Simulation summary

Q: What does optB88-vdW give for PdZrMoSe6 (Cm)?
A: The D(E) averaged from about 0.4 eV below to about 0.4 eV above EF is 0.305 states/eV per atom.

Task: estimate the r2SCAN+rVV10 result for a bismuth-on-tellurium substitution (Bi_Te) (site 3 of 4) in TaMo3S4Te4 (Pm) (1/8 substitution).
Answer: D(E) averaged from about 0.4 eV below to about 0.4 eV above EF 0.272 states/eV per atom

Task: estimate the r²SCAN result for a neutral vacant nitrogen site (Va_N) in Hf3N (P6322) (cell size N_atoms = 24).
Answer: D(E) averaged from about 0.4 eV below to about 0.4 eV above EF 0.543 states/eV per atom

Task: estimate the r²SCAN result for a molybdenum-on-niobium substitution (Mo_Nb) in WC-type NbN (with 5.56% molybdenum).
Answer: D(E) averaged from about 0.4 eV below to about 0.4 eV above EF 0.085 states/eV per atom

Task: estimate the HSE06 result for Nb substituting for Ga in V2GaC (P63/mmc) (1 in 8).
Answer: D(E) averaged from about 0.4 eV below to about 0.4 eV above EF 0.380 states/eV per atom

Task: estimate the HISS result for F substituting for O (3-fold site) in SrCu2O3 (Cmmm) (16.7% F) (remark: doubtful: it relaxed to a cell whose proportions differ from the given one's by over 8%).
Answer: D(E) averaged from about 0.4 eV below to about 0.4 eV above EF 0.178 states/eV per atom

Task: estimate the PBEsol result for Pt4Si (P4/nmm).
Answer: D(E) averaged from about 0.4 eV below to about 0.4 eV above EF 0.642 states/eV per atom

Task: estimate the HISS result for MgIn2Ru3Co6C3 (C2/m).
Answer: D(E) averaged from about 0.4 eV below to about 0.4 eV above EF 0.173 states/eV per atom, degree of spin polarisation around EF 38.94 % and highest spin moment of any atom 1.604 μ_B

Task: estimate the PBEsol result for a neutral Rh-on-Y antisite in YScRhNi (F-43m) (32-atom cell).
Answer: D(E) averaged from about 0.4 eV below to about 0.4 eV above EF 0.635 states/eV per atom

Task: estimate the WC result for Fe substituting for Co in SrCo2Al9 (P6/mmm) (1 in 4).
Answer: D(E) averaged from about 0.4 eV below to about 0.4 eV above EF 0.286 states/eV per atom

Q: What does PBEsol give for a neutral vacant silicon site (Va_Si) (5-fold site) in ZrPd2Si2 (Cmc21) (cell size N_atoms = 30)?
A: The D(E) averaged from about 0.4 eV below to about 0.4 eV above EF is 0.467 states/eV per atom.

Task: estimate the r²SCAN result for a neutral hafnium-on-titanium antisite defect (Hf_Ti) (next to 4 C and 2 N) in TiHfCN (Pmm2) (cell size N_atoms = 32).
Answer: D(E) averaged from about 0.4 eV below to about 0.4 eV above EF 0.266 states/eV per atom

Q: What does r2SCAN+rVV10 give for TaNb3Co4 (Pm)?
A: The D(E) averaged from about 0.4 eV below to about 0.4 eV above EF is 0.668 states/eV per atom.

Task: estimate the r²SCAN result for a neutral U-on-Fe antisite (site 2 of 2) in UFe8Al4 (C2/m) (26-atom cell) (remark: doubtful).
Answer: D(E) averaged from about 0.4 eV below to about 0.4 eV above EF 0.670 states/eV per atom, degree of spin polarisation around EF -30.75 %, net μ_spin per cell 21.96 μ_B and highest spin moment of any atom 2.588 μ_B

Q: What does TM give for a neutral Hf interstitial in Hf3Si2 (P4/mbm) (30-atom cell)?
A: The D(E) averaged from about 0.4 eV below to about 0.4 eV above EF is 0.501 states/eV per atom.

Task: estimate the PBEsol result for an antimony-on-silicon substitution (Sb_Si) (site 2 of 3) in Fe11Si5 (Pm-3m) (with 5% antimony).
Answer: D(E) averaged from about 0.4 eV below to about 0.4 eV above EF 0.790 states/eV per atom, degree of spin polarisation around EF 35.12 %, net μ_spin per cell 50.02 μ_B and highest spin moment of any atom 2.619 μ_B

Task: estimate the r2SCAN+rVV10 result for Ag substituting for Ga in L12 Fe3Ga (Pm-3m) (1 in 8).
Answer: D(E) averaged from about 0.4 eV below to about 0.4 eV above EF 0.532 states/eV per atom, degree of spin polarisation around EF -51.85 %, net μ_spin per cell 59.49 μ_B and highest spin moment of any atom 2.669 μ_B

Task: estimate the rev-vdW-DF2 result for a neutral vacant ruthenium site (Va_Ru) in Sc3Ru3Ge2Si (P-62m) (cell size N_atoms = 27).
Answer: D(E) averaged from about 0.4 eV below to about 0.4 eV above EF 0.421 states/eV per atom

Task: estimate the r²SCAN result for L12 NbCo3.
Answer: D(E) averaged from about 0.4 eV below to about 0.4 eV above EF 0.835 states/eV per atom

Task: estimate the rMS-RPBEl result for a neutral bismuth-on-magnesium antisite defect (Bi_Mg) (10-fold site) in Mg6AuBi2 (P-62m) (cell size N_atoms = 27).
Answer: D(E) averaged from about 0.4 eV below to about 0.4 eV above EF 0.293 states/eV per atom

Q: What does vdW-DF3-opt1 give for a neutral indium-on-strontium antisite defect (In_Sr) (12-fold site) in Sr9In3O2 (P-3m1) (cell size N_atoms = 28)?
A: The D(E) averaged from about 0.4 eV below to about 0.4 eV above EF is 0.769 states/eV per atom.

Task: estimate the r²SCAN result for a neutral Pd-on-Pt antisite (3-fold site) in Pt2Pd4GeSi2 (P1) (27-atom cell).
Answer: D(E) averaged from about 0.4 eV below to about 0.4 eV above EF 0.210 states/eV per atom

Q: What does r2SCAN+SOC give for a neutral vacant antimony site (Va_Sb) in Sc4BiSb2 (I-42d) (cell size N_atoms = 28)?
A: The D(E) averaged from about 0.4 eV below to about 0.4 eV above EF is 1.072 states/eV per atom.

Task: estimate the r2SCAN+D3(BJ) result for a neutral vacant tellurium site (Va_Te) (site 3 of 4) in Pt5PdTe12 (C2/m) (cell size N_atoms = 36).
Answer: D(E) averaged from about 0.4 eV below to about 0.4 eV above EF 0.363 states/eV per atom